Relaxed structures from a DFT study of the etch step (*AsF)(*F)2InF → the surface without it + InF3(g) (InF3 leaving; once the site has reacted with 3 F2) on bare InAs(110)

They can include metastable forms and reference structures, such as a clean host or a free molecule. Learned potentials proposed many of the starting structures, and made any amorphous part.

A slab (30 As, 4 F and 30 In atoms), relaxed in r2SCAN+rVV10 with the first 24 atoms held:
64
Lattice="12.9027 0 0 0 12.1648 0 0 0 22.5" pbc="T T F"
As 2.15 1.718 6.001
As 6.451 1.719 6
As 10.752 1.718 6.001
As 2.151 7.801 6
As 6.451 7.801 6
As 10.752 7.801 6
In 0 0.429 6.723
In 4.301 0.43 6.723
In 8.601 0.43 6.723
In 0 6.512 6.723
In 4.301 6.512 6.723
In 8.602 6.512 6.723
In 2.15 3.001 8.326
In 6.451 3 8.326
In 10.753 3.001 8.326
In 2.151 9.083 8.326
In 6.451 9.083 8.326
In 10.752 9.083 8.326
As 0 4.536 8.421
As 4.301 4.535 8.42
As 8.602 4.535 8.42
As 0 10.617 8.421
As 4.301 10.618 8.421
As 8.602 10.618 8.421
As 2.15 1.491 10.512
As 6.459 1.504 10.515
In 4.237 6.144 10.526
As 6.453 7.599 10.539
As 10.766 1.556 10.585
In 0.003 6.033 10.607
In 8.641 6.095 10.552
As 10.786 7.624 10.552
As 2.103 7.685 10.596
In 4.307 12.128 10.616
In 12.886 12.129 10.581
In 8.649 12.154 10.565
In 6.364 3.286 12.44
As 8.613 10.564 12.638
In 2.121 2.933 12.711
As 4.158 4.623 12.673
As 8.627 4.565 12.703
As 0.007 10.611 12.738
As 12.859 4.459 12.761
In 6.455 9.03 12.774
In 10.769 9.048 12.798
As 4.359 10.652 12.812
In 10.693 2.904 12.892
In 2.192 9.104 12.885
In 0.007 6.479 14.422
In 8.573 6.522 14.434
In 12.764 0.374 14.498
In 4.285 6.533 14.455
In 8.59 0.124 14.587
As 6.474 1.74 14.551
As 2.329 1.282 14.807
As 6.436 7.814 15.142
As 10.754 7.777 15.125
In 4.982 11.804 15.132
As 2.124 7.793 15.185
As 10.643 1.637 15.264
F 7.052 11.118 15.604
F 6.69 2.852 15.914
F 2.085 2.556 16.029
F 4.147 10.98 16.689

A slab (30 As, 4 F and 30 In atoms), relaxed in r2SCAN+rVV10 with the first 24 atoms held:
64
Lattice="12.9027 0 0 0 12.1648 0 0 0 22.5" pbc="T T F"
As 2.15 1.718 6.001
As 6.451 1.719 6
As 10.752 1.718 6.001
As 2.151 7.801 6
As 6.451 7.801 6
As 10.752 7.801 6
In 0 0.429 6.723
In 4.301 0.43 6.723
In 8.601 0.43 6.723
In 0 6.512 6.723
In 4.301 6.512 6.723
In 8.602 6.512 6.723
In 2.15 3.001 8.326
In 6.451 3 8.326
In 10.753 3.001 8.326
In 2.151 9.083 8.326
In 6.451 9.083 8.326
In 10.752 9.083 8.326
As 0 4.536 8.421
As 4.301 4.535 8.42
As 8.602 4.535 8.42
As 0 10.617 8.421
As 4.301 10.618 8.421
As 8.602 10.618 8.421
As 6.453 1.475 10.488
In 4.341 6.122 10.532
In 12.882 6.087 10.549
As 2.149 7.611 10.55
In 12.869 0.007 10.556
As 2.14 1.538 10.552
As 10.725 1.55 10.568
In 8.601 6.058 10.593
As 10.74 7.633 10.57
As 6.477 7.675 10.606
In 4.271 12.135 10.604
In 8.615 12.118 10.583
As 0.032 4.461 12.631
As 4.371 4.489 12.605
In 6.507 2.928 12.671
As 8.647 4.49 12.738
In 2.139 9.233 12.656
As 12.86 10.689 12.701
In 2.229 2.937 12.806
In 10.753 9.108 12.788
As 8.582 10.625 12.765
As 4.276 10.746 12.834
In 10.797 2.907 12.865
In 6.377 9.14 12.863
In 4.61 6.323 14.391
In 12.618 6.328 14.372
In 8.575 6.485 14.412
In 8.744 0.436 14.49
In 0.192 0.324 14.635
As 2.16 7.385 14.647
As 6.295 1.36 14.808
In 3.542 12.022 15.1
As 10.872 1.676 15.225
As 2.12 2.021 15.215
As 6.491 7.842 15.216
As 10.702 7.826 15.154
F 1.595 11.025 15.446
F 6.58 2.705 15.953
F 2.183 8.288 16.148
F 4.579 10.949 16.381

A slab (30 As, 4 F and 30 In atoms), relaxed in r2SCAN+rVV10 with the first 24 atoms held:
64
Lattice="12.9027 0 0 0 12.1648 0 0 0 22.5" pbc="T T F"
As 2.15 1.718 6.001
As 6.451 1.719 6
As 10.752 1.718 6.001
As 2.151 7.801 6
As 6.451 7.801 6
As 10.752 7.801 6
In 0 0.429 6.723
In 4.301 0.43 6.723
In 8.601 0.43 6.723
In 0 6.512 6.723
In 4.301 6.512 6.723
In 8.602 6.512 6.723
In 2.15 3.001 8.326
In 6.451 3 8.326
In 10.753 3.001 8.326
In 2.151 9.083 8.326
In 6.451 9.083 8.326
In 10.752 9.083 8.326
As 0 4.536 8.421
As 4.301 4.535 8.42
As 8.602 4.535 8.42
As 0 10.617 8.421
As 4.301 10.618 8.421
As 8.602 10.618 8.421
As 2.131 1.525 10.533
As 6.439 1.491 10.512
In 4.296 6.121 10.532
As 10.757 1.544 10.568
In 8.622 6.072 10.57
In 12.898 6.072 10.57
As 2.137 7.641 10.574
As 6.465 7.638 10.563
As 10.756 7.635 10.571
In 4.261 12.131 10.609
In 8.62 12.145 10.579
In 12.882 12.14 10.569
As 4.346 4.512 12.62
In 6.466 2.926 12.722
As 8.659 4.427 12.665
As 0.043 4.52 12.699
In 6.37 9.224 12.7
As 12.897 10.669 12.722
In 2.203 2.95 12.756
In 2.144 9.125 12.799
In 10.774 9.111 12.79
As 8.603 10.634 12.755
As 4.235 10.746 12.845
In 10.848 2.906 12.861
In 3.992 6.33 14.413
In 8.905 6.336 14.373
In 0.039 6.486 14.403
In 8.737 0.434 14.492
In 0.173 0.332 14.641
As 6.461 7.385 14.672
As 6.282 1.338 14.845
In 3.516 12.043 15.122
As 10.858 1.685 15.227
As 2.103 2.043 15.173
As 10.823 7.83 15.156
As 2.11 7.863 15.193
F 1.548 11.071 15.543
F 6.589 2.654 16.015
F 6.562 8.411 16.097
F 4.49 10.95 16.429

A slab (30 As, 4 F and 30 In atoms), relaxed in r2SCAN+rVV10 with the first 24 atoms held:
64
Lattice="12.9027 0 0 0 12.1648 0 0 0 25" pbc="T T F"
As 2.15 1.718 6.001
As 6.451 1.719 6
As 10.752 1.718 6.001
As 2.151 7.801 6
As 6.451 7.801 6
As 10.752 7.801 6
In 0 0.429 6.724
In 4.301 0.43 6.723
In 8.601 0.43 6.723
In 0 6.512 6.723
In 4.301 6.512 6.723
In 8.602 6.512 6.723
In 2.15 3.001 8.326
In 6.451 3 8.326
In 10.753 3.001 8.326
In 2.151 9.083 8.326
In 6.451 9.083 8.326
In 10.752 9.083 8.326
As 0 4.536 8.421
As 4.301 4.535 8.42
As 8.602 4.535 8.42
As 0 10.617 8.421
As 4.301 10.618 8.421
As 8.602 10.618 8.421
As 2.151 1.49 10.512
As 6.464 1.504 10.516
In 4.242 6.145 10.526
In 8.639 6.097 10.55
As 6.454 7.604 10.543
As 10.788 7.622 10.55
As 10.768 1.553 10.583
In 0.005 6.029 10.61
As 2.104 7.682 10.594
In 4.31 12.13 10.615
In 12.889 12.127 10.582
In 8.652 12.151 10.568
In 6.363 3.286 12.441
As 8.614 10.562 12.64
In 2.124 2.931 12.713
As 4.158 4.624 12.672
As 8.629 4.562 12.698
As 0.01 10.606 12.736
As 12.861 4.458 12.763
In 6.455 9.03 12.782
In 10.77 9.047 12.795
As 4.359 10.652 12.809
In 10.695 2.901 12.888
In 2.195 9.101 12.882
In 0.003 6.481 14.421
In 8.571 6.518 14.427
In 12.763 0.371 14.493
In 4.282 6.531 14.456
In 8.587 0.127 14.584
As 6.469 1.74 14.554
As 2.326 1.28 14.809
As 6.437 7.812 15.145
As 10.749 7.777 15.122
In 4.976 11.805 15.126
As 2.122 7.793 15.184
As 10.644 1.637 15.262
F 7.046 11.119 15.596
F 6.688 2.842 15.924
F 2.073 2.553 16.031
F 4.141 10.994 16.689

A slab (30 As, 6 F and 30 In atoms), relaxed in r2SCAN+rVV10 with the first 24 atoms held:
66
Lattice="12.9027 0 0 0 12.1648 0 0 0 25" pbc="T T F"
As 2.15 1.718 6.001
As 6.451 1.719 6
As 10.752 1.718 6.001
As 2.151 7.801 6
As 6.451 7.801 6
As 10.752 7.801 6
In 0 0.429 6.724
In 4.301 0.43 6.723
In 8.601 0.43 6.723
In 0 6.512 6.723
In 4.301 6.512 6.723
In 8.602 6.512 6.723
In 2.15 3.001 8.326
In 6.451 3 8.326
In 10.753 3.001 8.326
In 2.151 9.083 8.326
In 6.451 9.083 8.326
In 10.752 9.083 8.326
As 0 4.536 8.421
As 4.301 4.535 8.42
As 8.602 4.535 8.42
As 0 10.617 8.421
As 4.301 10.618 8.421
As 8.602 10.618 8.421
As 2.155 1.507 10.517
As 6.455 1.507 10.503
In 4.224 6.124 10.543
In 8.626 6.097 10.54
As 6.435 7.591 10.541
As 10.79 1.521 10.551
In 0.011 6.047 10.599
As 10.776 7.62 10.56
As 2.11 7.697 10.614
In 0.013 12.108 10.593
In 4.304 12.132 10.613
In 8.646 12.154 10.568
In 6.324 3.134 12.559
As 8.618 4.427 12.596
As 12.865 4.461 12.732
As 4.176 4.626 12.714
In 6.402 9.191 12.652
As 8.63 10.596 12.666
In 2.12 2.91 12.751
In 10.733 2.854 12.846
In 10.772 9.059 12.796
As 0.01 10.62 12.774
In 2.241 9.159 12.888
As 4.333 10.803 12.89
In 8.918 6.264 14.354
In 0.025 6.451 14.406
In 12.772 0.449 14.49
In 8.519 0.213 14.578
In 4.064 6.502 14.557
As 6.243 1.567 14.652
As 6.561 7.398 14.695
As 2.307 1.362 14.913
As 10.614 1.67 15.231
As 10.802 7.781 15.156
As 2.031 7.878 15.238
F 4.633 9.362 15.541
In 5.132 11.326 15.504
F 7.248 11.015 15.74
F 6.607 2.762 15.92
F 1.89 2.718 16.002
F 6.921 8.212 16.199
F 4.309 11.992 17.149

A slab (30 As, 6 F and 30 In atoms), relaxed in r2SCAN+rVV10 with the first 24 atoms held:
66
Lattice="12.9027 0 0 0 12.1648 0 0 0 25" pbc="T T F"
As 2.15 1.718 6.001
As 6.451 1.719 6
As 10.752 1.718 6.001
As 2.151 7.801 6
As 6.451 7.801 6
As 10.752 7.801 6
In 0 0.429 6.724
In 4.301 0.43 6.723
In 8.601 0.43 6.723
In 0 6.512 6.723
In 4.301 6.512 6.723
In 8.602 6.512 6.723
In 2.15 3.001 8.326
In 6.451 3 8.326
In 10.753 3.001 8.326
In 2.151 9.083 8.326
In 6.451 9.083 8.326
In 10.752 9.083 8.326
As 0 4.536 8.421
As 4.301 4.535 8.42
As 8.602 4.535 8.42
As 0 10.617 8.421
As 4.301 10.618 8.421
As 8.602 10.618 8.421
In 4.28 0.034 10.501
As 2.118 1.511 10.527
As 6.478 1.481 10.516
In 4.358 6.186 10.513
In 8.56 6.17 10.537
As 2.131 7.62 10.533
As 10.763 1.518 10.568
In 12.896 6.056 10.572
As 10.77 7.641 10.565
In 8.646 12.095 10.619
In 12.883 12.1 10.593
As 6.45 7.802 10.706
In 6.388 3.244 12.443
As 4.249 10.534 12.542
As 8.676 4.505 12.604
As 4.21 4.612 12.628
In 2.177 2.929 12.743
As 0.047 4.502 12.695
In 10.821 2.946 12.812
In 2.085 9.002 12.797
As 8.665 10.627 12.819
As 12.895 10.615 12.776
In 10.763 9.012 12.854
In 6.478 9.207 13.284
F 3.914 11.814 13.781
In 8.637 6.34 14.433
In 0.041 6.433 14.441
In 0.149 0.453 14.461
In 4.318 6.47 14.456
As 6.865 1.813 14.648
In 9.074 0.271 14.667
As 2.397 1.658 15.078
As 2.167 7.778 15.143
F 5.86 10.54 15.084
As 11.011 1.856 15.228
As 10.765 7.686 15.151
As 6.517 7.532 15.33
F 7.363 3.121 15.75
F 1.537 3.023 15.888
In 6.041 12.157 16.292
F 8.117 11.673 16.454
F 5.109 11.826 17.949

A molecule (3 F and 1 In atoms), relaxed in r2SCAN+rVV10:
4
pbc="F F F"
In 0.001 -0.001 0
F 0.482 -1.348 -1.285
F 1.35 0.795 1.115
F -1.832 0.554 0.17

A slab (30 As, 3 F and 29 In atoms), relaxed in r2SCAN+rVV10 with the first 24 atoms held:
62
Lattice="12.9027 0 0 0 12.1648 0 0 0 25" pbc="T T F"
As 2.15 1.718 6.001
As 6.451 1.719 6
As 10.752 1.718 6.001
As 2.151 7.801 6
As 6.451 7.801 6
As 10.752 7.801 6
In 0 0.429 6.724
In 4.301 0.43 6.723
In 8.601 0.43 6.723
In 0 6.512 6.723
In 4.301 6.512 6.723
In 8.602 6.512 6.723
In 2.15 3.001 8.326
In 6.451 3 8.326
In 10.753 3.001 8.326
In 2.151 9.083 8.326
In 6.451 9.083 8.326
In 10.752 9.083 8.326
As 0 4.536 8.421
As 4.301 4.535 8.42
As 8.602 4.535 8.42
As 0 10.617 8.421
As 4.301 10.618 8.421
As 8.602 10.618 8.421
In 4.301 0.058 10.508
As 2.125 1.53 10.542
As 6.477 1.529 10.541
As 10.753 1.552 10.573
In 4.301 6.074 10.577
In 8.605 6.08 10.571
In 12.901 6.083 10.57
As 2.155 7.642 10.57
As 6.449 7.639 10.569
As 10.752 7.642 10.573
In 8.626 12.135 10.579
In 12.88 12.135 10.579
As 4.303 10.53 12.547
As 0.026 4.521 12.693
As 4.302 4.515 12.704
As 8.576 4.52 12.694
In 2.162 2.957 12.769
In 6.439 2.955 12.768
In 10.753 3.033 12.802
In 2.09 9.048 12.845
In 6.516 9.047 12.843
In 10.753 9.06 12.841
As 8.624 10.641 12.756
As 12.881 10.639 12.755
F 4.308 11.681 13.927
In 8.661 0.495 14.427
In 12.84 0.492 14.426
In 0.006 6.45 14.436
In 4.303 6.489 14.409
In 8.598 6.45 14.436
As 2.184 1.674 15.106
As 6.409 1.67 15.105
As 10.754 7.746 15.148
As 10.752 1.826 15.17
As 2.148 7.767 15.155
As 6.457 7.768 15.154
F 1.327 3.072 15.864
F 7.261 3.068 15.868
